We ran r2SCAN molecular dynamics on the recoil ejection of H from the surface of a-Si2N2O with 1.7 NH2/nm², 3.4 OH/nm² and 3.4 NH/nm² (H bonded to 1 surface O atom and 1.06 Å lower than the highest atom, initial velocity along the outward normal, 1.18 nm² supercell, T = 0 K) (remark: not checked against measurements; a learned potential made the glass) and found that its outward E_kin of H after escape (estimate for 7.368 eV recoil) is 0.01 eV and its outward E_kin of H after escape (estimate for 7.773 eV recoil) is 0.54 eV.